First-principles data

compound  symmetry  system  method  remark  static dielectric constant ε_0
RbIBr₂  P6₃/mmc  -  DFT (PBEsol)  -  6
ZrSnTe₄  I4̄  same cell size and shape as TiSnTe₄  DFT (r2SCAN)  doubtful  15
CaH2CdO2Cl2  P3m1  -  DFT (r2SCAN)  -  7
Ba2ScAuO6  Fm-3m  -  DFT (PBEsol)  -  24
Cs₂NaTaTeSe₃  Cm  -  DFT (r2SCAN)  -  8
Mg₂CdZnTe₄  P4̄2m  -  DFT (r2SCAN)  -  9
YTaN₂O  Ima2  -  DFT (PBEsol)  -  148
Ca₂OsO₆  P3̄  same cell size and shape as Sr₂OsO₆  DFT (PBEsol)  doubtful  38
Sr₂GeO₄  I4/mmm  -  DFT (r2SCAN)  -  16
Rb₂AcYSe₄  P2/m  -  DFT (PBEsol)  -  13
CaMg₃Se₄  Cm  under uniaxial strain of -3.6% in the [010] direction  DFT (r2SCAN)  -  7
InSbO₃  R3m  at 3 gigapascals  DFT (r2SCAN)  -  9
Sr₃BAsO₃  P6₃/mmc  -  DFT (PBEsol)  -  13
Rb₂Li₄PSb  Pmm2  -  PBEsol+D4  doubtful  11
LaInF₆  Fm3̄m  -1% isotropic strain within the (001) plane  DFT (r2SCAN)  -  6
RbH  P63/mmc  on the lattice of CsH  DFT (PBEsol)  -  10
LiBaP  P6̄m2  -  DFT (r2SCAN)  doubtful  21
CsIrSe₂  R3̄m  -  DFT (r2SCAN)  -  12
KNa4I5  R-3m  -  DFT (PBEsol)  -  7
KAuSe₂  P4/mbm  -2% isotropic strain within the (100) plane  DFT (r2SCAN)  -  10
MgCdZn2TeSe3  Cm  -  DFT (PBEsol)  doubtful  10
ZnMgO2  Pmmn  -  DFT (PBEsol)  doubtful: two programs disagree under PBEsol  16
Ba₂CN₂BrCl  Cm  -  DFT (PBEsol)  -  8
MgCd₄S₂Se₃  Imm2  +3% isotropic strain within the (001) plane  DFT (r2SCAN)  -  9